* Ru-site Ta in amorphous Ru37Ta37N26, mean over sites: r2SCAN (remark: not checked against measurements; a learned potential made the glass; some hops differ from the host atom's; only 2 sites gave a value; sites were chosen for an easy hop of the host's atom) E_b(solute–V_Ru), neighbouring pair, positive for attraction 0.25 eV
* Ru-site Al in amorphous Ru50Zr50, mean over sites: RPBE on r²SCAN geometries (remark: not checked against measurements; a learned potential made the glass; some hops differ from the host atom's; sites were chosen for an easy hop of the host's atom) E_b(solute–V_Ru), neighbouring pair, positive for attraction -0.21 eV
* Ru-site W in amorphous Ru37Ta37N26, mean over sites: RPBE on r²SCAN geometries (remark: not checked against measurements; a learned potential made the glass; only 2 sites gave a value; sites were chosen for an easy hop of the host's atom) E_b(solute–V_Ru), neighbouring pair, positive for attraction 0.15 eV, activation barrier for a jump into an adjacent vacant Ru site 1.09 eV, excess activation energy of vacancy-mediated hopping over Ru's own (hop barrier difference less vacancy binding) -0.42 eV